Computed values

## MgAg3Ga3 [R-3m, no. 166], (10-11) surface plane, 12.6 Å film
r2SCAN+SOC results
remark: doubtful
density of states N(E) averaged over approximately E_F ± 0.2 eV: 0.265 states/eV per atom